We ran HSE06-D3(BJ)//r2SCAN+rVV10 on the reaction Al* + 3 F* + TMEDA(g) → Al vacancy + AlF3(TMEDA)(g) (TMEDA = tetramethylethylenediamine) at a top Al atom (originally bonded to 5 F) on (11$\bar{2}$0) facet of α-AlF$_3$ (1.39 nm² cell) (remark: not checked against measurements) and found that its ΔE$_{overall}$ per atom removed is 1.79 eV.

We ran ωB97M-V/C-PCM//B3LYP-D4 with no outer waters on the aqueous equilibrium [Zr(OH)4(H2O)2] + C5H9NO2 ⇌ [Zr(C5H8NO2)(OH)3(H2O)] + 2 H2O (ligand, in any protonation state: L-prolinate) (remark: not checked against measurements, and ωB97M-V/SMD's mean absolute error on binding constants is 9.3 log units) and found that its log K at 25 °C is 6.8.

We ran rev-vdW-DF2//r2SCAN+rVV10 on the reaction Y* + F* + CH4(g) → Y(CH3)* + HF(g) at the added Y atom (originally bonded to 6 F) on YF3(010) with one added YF3 unit (1.66 nm² cell) (remark: not checked against measurements) and found that its energy change on ligand uptake is 2.75 eV.

We ran r2SCAN-D4/SMD//B3LYP-D4 on the Si-O hydrolysis step in acidic wet etching of SiO$_2$ (modeled by the Si(OSiH$_3$)(OH)$_2$-OSiH$_3$ cluster) with aqueous H$_3$O⁺ (2 further explicit waters, etchant at 1 mol/L, associative path) (remark: this method missed its lab check; probably too high, as the hydronium must stay beside the bond) and found that its Δ‡G at 25 °C (greatest increase from the reactants or any preceding local minimum) is 85.3 kJ mol⁻¹ and its log10 k (Eyring, per bond, k in s⁻¹, 25 °C, 1 M etchant) is -2.1.

When $\mathrm{Fe_{Ni}}$ in nickel silicide (NiSi$_2$) (Fm$\bar{3}$m, #225) is calculated with PBEsol on r2SCAN geometries (remark: not checked against measurements), the dissolution energy of Fe with elemental bulk Fe and Ni as reference states is -0.83 eV.

We ran r2SCAN + Kubo-Greenwood on PBEsol geometries on a random distribution of I on the Al sublattice of Al (Fm$\bar{3}$m, #225) (5.8 per 100 lattice sites, atoms at rest, averaged over directions) (remark: the lattice partly rebuilt itself on relaxing; a cell changed shape, which a film might not allow) and found that its residual resistivity ρ$_0$ is 30.8 uOhm cm and its ρ$_{res}$/c (c = defect concentration) is 5.3 μΩ cm per % of sites.

We ran GGA-PBEsol on a lone Mn ad-atom on Zn(0001) (remark: the same calculation in r2SCAN+rVV10 missed its lab check on metal adatoms; functionals disagree on its spin) and found that its ΔE$_{ads}$ from the free atom (negative = exothermic) is -1.715 eV.

We ran r²SCAN on one impact of a neutral 25 eV Ar atom on bare monoclinic ZrO2(-111) (incident along the normal, aimed at a point 0.1 Å from the highest Zr atom, on a line that passes 1.71 Å from O at the top and 0.10 Å from Zr 0.9 Å below the top, slab at 0 K) (remark: not checked against measurements; one trajectory, not a mean; too near zero to tell its sign) and found that its permanent energy change of the relaxed substrate and any sputtered or scattered species at rest, referenced to the unbombarded substrate and free projectile is 0.02 eV.

We ran r2SCAN+rVV10//rev-vdW-DF2 on the reaction Rh(EtCp)(chd)* + O* → Rh(chd)* + cyclo[C(CH2CH3)CH(O)CHCHCH]* on Rh(100) (chd: 1,3-cyclohexadiene) (remark: this method puts whole depositions too far uphill) and found that its ΔE$_{rxn}$ (species adsorbed separately) is -2.31 eV.

When the $\mathrm{Si_{N}}$-$\mathrm{Hf_{Si}}$ complex in β-Si$_3$N$_4$ (charge 0, spin 1/2, on the N site with 3 Si at a mean 1.74 Å, about C1 symmetry, nucleus: N with 4 Si at 1.80 to 2.03 Å, 2.03 Å from the atom with the most spin) is calculated with DD-PBE0 on HSE06 geometries, the ¹⁴N Fermi contact hyperfine constant is 2.67 MHz, the nitrogen-14 anisotropic hyperfine parameter (A∥ − a)/2 is 2.48 MHz, the ¹⁴N nuclear quadrupole coupling constant is -1.26 MHz and the ∫(ρ↑ − ρ↓) dV over the atom's Voronoi cell is 0.039 electrons.

We ran HSE06 on r2SCAN geometries on the recoil ejection of Br from the surface of aminated monoclinic HfO2(001), with 3.8 bridging NH2 and 3.8 bridging OH per nm², then modified (NH2 replaced by Br: 0.9 per nm²) (kick along the outward normal to the Br atom, which has 1 Br-Hf bond to the surface and lies 0.19 Å below the highest atom, 1.06 nm² cell at 0 K) (remark: not checked against measurements) and found that its vertical dissociation energy for removing a neutral bromine atom at fixed geometry is 4.90 eV.

When the ligand dissociation Al(CH$_3$CH(CH$_2$)CH$_3$)2Cl(ad) → Al(CH$_3$CH(CH$_2$)CH$_3$)Cl(ad) + CH$_3$CH(CH$_2$)CH$_3$(ad) on NiAl(100) (Al-terminated) is calculated with RPBE//rev-vdW-DF2 (remark: this method puts whole depositions too far uphill), the ΔE$_{rxn}$ (species adsorbed separately) is -0.77 eV.

We ran HSE06 on Sc on Y's site in cubic Y2O3 (Ia-3) (charge +1, spin 1/2, on the Y site with 6 O at a mean 2.28 Å, about C1 symmetry, nucleus: Y with 6 O at 2.22 to 2.34 Å, 2.34 Å from the atom with the most spin) (remark: the isotropic part lacks core polarization) and found that its ⁸⁹Y principal hyperfine coupling constant (smallest in magnitude) is 6.83 MHz, its intermediate-magnitude principal component of A(⁸⁹Y) is 7.38 MHz and its ⁸⁹Y hyperfine A-tensor eigenvalue of largest magnitude is 7.79 MHz.

We ran HISS on a Si dangling bond (backed by two Si and one O) with added O near the interface of SiO2 on Si0.75Ge0.25(001) strained to Si (0.8 Å into the Si0.75Ge0.25 from interface 2) (remark: one site in one model; the site was built around H, so may be tight; a lower structure may be missing; the passivant also bonds to other atoms; not checked against measurements) and found that its passivation energy ΔE$_{pass}$ w.r.t. molecular O$_2$ at E$_F$ − E$_{VBM}$ = E$_g$/2 in Si$_{0.75}$Ge$_{0.25}$ (< 0 if exothermic) is -3.43 eV and its passivation reaction energy (negative if exothermic) from H2O, releasing H2 (Fermi level at mid-gap of Si0.75Ge0.25) is -0.67 eV.

When C on Si's site at the C core of the basal 90° Shockley partial in SiC (P63mc) (4H polytype, Burgers vector 1/3⟨1-100⟩, line along ⟨11-20⟩, glide plane (0001), core structure: glide set, with the single-period reconstruction, one defect per 12.3 Å of line) is calculated with HSE06 on r2SCAN geometries (remark: the same calculation in r2SCAN missed its lab check in Si), the dislocation binding energy of the defect with charge 0, positive if attractive is 1.02 eV.

When a freestanding 0.87 nm thick membrane with (111) surface orientation, made of titanium silicide (TiSi$_2$) (Fddd, #70) (with a the shortest axis and c the longest, 14 atomic layers, both faces Si-terminated and cut 0.28 Å above the next Si layer, with 4.4 N atoms/nm² adsorbed in an ordered layer on the top face, 300 K, current along [1-10], by projection on atomic spheres) is calculated with r²SCAN, the fraction of the ballistic conductance carried by layer 6 from the top (Si) is 2.0 %, the fraction of the ballistic conductance carried by layer 7 from the top (Si) is 1.6 %, the fraction of the ballistic conductance carried by layer 8 from the top (Si) is 2.0 %, the fraction of the ballistic conductance carried by layer 9 from the top (Si) is 1.8 %, the fraction of the ballistic conductance carried by layer 10 from the top (Ti) is 18.5 % and the fraction of the ballistic conductance carried by layer 11 from the top (Ti) is 17.9 %.

We ran r²SCAN on cleavage along the (211) plane of strontium oxide (SrO) (Fm$\bar{3}$m, #225) (cut between atomic planes 1.05 Å apart, with Sr and O outermost on both sides) and found that its normal traction T$_n$ at rigid opening δ = 1.05 Å is 22.5 GPa, its normal traction T$_n$ at rigid opening δ = 1.4 Å is 19.8 GPa, its normal traction T$_n$ at rigid opening δ = 1.9 Å is 14.7 GPa, its normal traction T$_n$ at rigid opening δ = 2.6 Å is 8.66 GPa and its normal traction T$_n$ at rigid opening δ = 3.6 Å is 3.22 GPa.

When DEZ/GaP(110) (clean surface) (coverage 0.80 per nm², intact) is calculated with HSE06-D3//r2SCAN+rVV10 (remark: the same calculation in r2SCAN+rVV10 missed its lab check; at best metastable, as a reacted form is lower in r2SCAN+rVV10), the adsorption energy E$_{ads}$ (negative = exothermic) is -1.27 eV.

We ran r²SCAN on ZnTe (F-43m) at 6.25% Cu occupancy of the Zn site (1.1×10²¹ Cu atoms per cm³) (periodic array of neutral dopants, at the undoped r2SCAN+rVV10 lattice) (remark: not checked against measurements) and found that its average relative lattice constant change expected on relaxing the supercell is -0.339 %, its lattice strain Δa/a$_0$ normalised by the number of dopant atoms per unit volume is -3.05 Å^3 and its theoretical ΔE$_g$ from dopant-induced strain only is 0.052 eV.

When gaseous BCl(OH) (name: chloro(hydroxo)boron) is calculated with binary-encounter-Bethe (BEB) theory on G0W0 levels//ωB97X-D3(BJ) (remark: this method missed its lab check), the maximum total ionisation cross section by electron impact is 7.09 Å².

When the band of the Al-O stretch of OH bonded to two Al (2 modes per cell) at the reacting site after the step O-SiMe3* + ZnEt2 → O-ZnEt* + SiMe3Et (earlier: SiMe3(NMe2) binds at O-H and loses NMe2 as HNMe2) on hydroxylated α-Al$_2$O$_3$(0001) surface with 15.3 bridging OH groups per nm² (1.4 nm² cell) is calculated with r2SCAN+rVV10 (remark: not checked against measurements; the product may have lower forms; less sure, as it couples to atoms that were held), the IR intensity per cell with the field normal to the surface is 36 km/mol.

When $\mathrm{Be_{In}}$ in bixbyite In$_2$O$_3$ (Ia$\bar{3}$, #206) (charge 0, spin 1/2, on the In site with 6 O at a mean 2.19 Å, about C1 symmetry, nucleus: In with 6 O at 2.13 to 2.28 Å, 4.75 Å from the atom with the most spin) is calculated with DD-PBE0 on HSE06 geometries (remark: a lower, rearranged state exists), the C$_Q$(¹¹⁵In) is -87.7 MHz and the ∫(ρ↑ − ρ↓) dV over the atom's Voronoi cell is 0.001 electrons.

When the $\mathrm{Y_{Al}}$-$\mathrm{C_{N}}$ complex in wurtzite AlN (P6$_3$mc, #186) (charge 0, spin 1/2, about C3v symmetry, nucleus: N with 4 Al at 1.92 to 1.95 Å and 1 Y at 2.98 Å, 5.2 Å from the atom with the most spin) is calculated with HSE06, the smallest-magnitude principal value of the ¹⁴N hyperfine tensor is 0.44 MHz, the ¹⁴N HFC principal value A$_{ii}$ (second largest in magnitude) is 0.44 MHz, the largest-magnitude principal value of the ¹⁴N hyperfine tensor is 1.48 MHz and the core-polarization correction to the ¹⁴N Fermi-contact hyperfine coupling is -0.30 MHz.

We ran r²SCAN on an Be atom occupying an Mo site in amorphous MoN (mean over sites) (remark: not checked against measurements; a learned potential made the glass; some hops differ from the host atom's; only 1 site gave a value; sites were chosen for an easy hop of the host's atom) and found that its solute–vacancy binding energy for an adjacent Mo vacancy (positive = attraction) is 0.86 eV and its vacancy-mechanism activation energy referenced to Mo self-diffusion, ΔE$_m$ − E$_b$ with E$_b$ positive for attraction is -0.79 eV.

When the gas-phase ion-pair formation e⁻ + Ti(NMe2)(OH) → Ti(OH)⁻ + NMe2⁺ (rearranged) + e⁻ is calculated with CCSD(T)//ωB97X-D3(BJ) (remark: not checked against measurements), the thermochemical onset at 0 K is 8.72 eV.

When the gas-phase reaction WF6 + Si(OH)(OSiH3)3 → W(OH)F5 + SiF(OSiH3)3 (second reactant: a molecular model of a lone silanol; surface modeled: silica) is calculated with ωB97M-V//ωB97X-D3(BJ) (remark: not checked against measurements), the ΔH$_r$(T = 298 K) is -21.4 kJ mol⁻¹, the Gibbs free energy of reaction at 100 °C and 1 bar is -28.5 kJ mol⁻¹, the Gibbs free energy of reaction at 200 °C and 1 bar is -30.3 kJ mol⁻¹, the Gibbs free energy of reaction at 300 °C and 1 bar is -32.2 kJ mol⁻¹ and the Gibbs free energy of reaction at 400 °C and 1 bar is -34.0 kJ mol⁻¹.

When the 11 O atoms (those within 4 Å of the defect) at an O vacancy (charge 0; the missing O was bonded to 1 In, 1 Ga and 1 Zn; nearest metals Ga at 1.6 Å, Zn at 1.6 Å, In at 1.9 Å, Ga at 3.5 Å and Ga at 3.6 Å) in InGaZnO$_4$ (amorphous, quench rate = 3 K/ps) is calculated with r²SCAN (remark: not checked against measurements; a learned potential made the glass), the mean O 1s ΔBE (initial state, same atoms, defective minus defect-free) is -0.03 eV.

When an O atom (bonded to 1 N at 1.45 Å, 1 Ga at 1.97 Å and 1 In at 2.13 Å; bonded to the added N; 1.6 Å into the amorphous InGaZnO4 from the interface) at an O vacancy with added N (charge +1; 2.2 Å into the amorphous InGaZnO4 from the interface) in a stack of SiO$_2$ on InGaZnO$_4$ (both amorphous, model 2) is calculated with r2SCAN ΔSCF on HSE06 geometries (remark: atoms' shifts narrowly missed their lab check; one small model of the interface; includes a wider rearrangement of the stack; atoms move off their sites), the E$_B$(O 1s, with defect) − E$_B$(O 1s, same atom without defect) is 0.89 eV.

We ran HSE06 on an O vacancy near the interface of Hf$_{0.5}$Zr$_{0.5}$O$_2$/SiO$_2$ on Si(001) (2.7 Å into the amorphous Hf0.5Zr0.5O2 from interface 2, the first interface of SiO2 with Hf0.5Zr0.5O2, at a site bonded to 1 Hf + 2 Zr, Fermi level at the VBM of Si, against O2 molecules) (remark: one site in one model; not checked against measurements) and found that its E$_{form}$(q = +1) is 5.63 eV and its E$_{form}$(q = 0) is 6.47 eV.

We ran HSE06 band edges on the r2SCAN+rVV10 line-up on the Rh(111)/Pca2_1-Hf$_{0.5}$Zr$_{0.5}$O$_2$(111)/Rh(111) junction in short circuit (6 cation planes thick, ordered alloy, fcc Rh strained to fit the film, abrupt single-domain model, polarization counted from cubic fluorite, with 1/2 H added for each outermost cation at its top interface, polarized away from the top interface) (remark: this method missed its lab check) and found that its electron barrier height for polarization directed away from the interface is 2.59 eV, its electron barrier height for polarization directed toward the interface is 2.62 eV, its φ$_{Bp}$ at the interface where P points from the electrode into the film is 3.15 eV and its p-type SBH (polarization into the interface) is 3.12 eV.

When the reaction O-Mn(C5H5)* + H2S → O-Mn(SH)* + CpH (co-reactant's ligand exchange; following O-H* + MnCp2 → O-Mn(C5H5)* + CpH; the grafted Mn is bonded to one O and one OH of the surface) on α-cristobalite SiO$_2$(101) with single silanols (one OH per surface Si) at 4.9 per nm² (1.63 nm² cell) is calculated with rev-vdW-DF2//r2SCAN+rVV10 (remark: r2SCAN+rVV10 missed its lab check on barriers; the reference surface isn't in its lowest form; the reference surface relaxed to a lower form), the ΔE‡ (from the adsorbed state) is 0.34 eV, the ΔE$_{TS}$ with reactants at infinite separation as reference is -0.11 eV, the reverse activation energy from the adsorbed products is 0.76 eV and the ΔE‡_overall, largest rise from any state to a subsequent one, desorption step included is 0.73 eV.

When MoBr$_4$/Mo$_3$Si(110) (Si termination, N(CH$_3$)$_2$ precoverage 3.7 nm⁻²) (1.35 nm² cell) is calculated with rev-vdW-DF2 (remark: this method missed its lab check on clean surfaces; the layer rearranges into a higher form than its reference, and a lower one may exist; the search may have missed a lower arrangement of the layer), the E$_{ads}$ (negative if bound) is -2.25 eV.